First-principles data

ωB97M-V with measured sublimation enthalpies predicts that the reaction Co(CH2CHCH2)(CO)3(g) + 1/2 H2(g) → Co(s) + CH3CHCH2(g) + 3 CO(g) (remark: this method missed its lab check) has an enthalpy of reaction at 298 K of -0.45 eV.

r²SCAN predicts that extra H atom at an interstitial site near the amorphous ZrO2/amorphous Al2O3 interface (depth of 1.6 Å in amorphous ZrO2 from interface 2, 1 O neighbor(s) in charge state +1, 2 Zr neighbor(s) in charge state -1) (remark: one site in one model; one charge is only metastable; the H stays a proton, with its electrons on the stack's own atoms; its depth differs with its charge; the same calculation in HSE06 missed its lab check) has a (+1/0) charge transition level above the VBM of amorphous ZrO2 of 4.02 eV.

HSE06//r2SCAN+rVV10 gives diamond(111), with one H on each top C atom, after replacing 4.6 H per nm² by Cl (surface area of 0.88 nm² per cell) (remark: r2SCAN+rVV10 missed its lab check on level shifts) an E_VBM − E_vac for the upper half of the slab of -5.82 eV and a conduction band edge of the slab's upper half on the absolute (vacuum) scale of -1.11 eV.

ωB97M-V//ωB97X-D3(BJ) predicts that gaseous Ir(OH)2F4 has a ground-state spin multiplicity of 4.